{"compound": "AuBaGe3", "space_group": "I4mm, tetragonal", "method": "SevenNet-l3i5 (machine-learned potential)", "volume [Å³/atom]": 23.6}